At the GGA-PBEsol level, Sc2Ga2Al3N7 in Cm, no. 8 (under biaxial strain of -1.2% in the (001) plane) shows a strain-induced change in total energy of 4.292 meV per atom and an average in-plane stress (tensile positive) of -6.022 GPa.

At the r²SCAN level, Y3BiO4Se2 in Amm2, no. 38 (under biaxial strain of +1% in the (010) plane) shows a strain-induced change in total energy of 1.733 meV per atom and an average in-plane stress (tensile positive) of 1.709 GPa.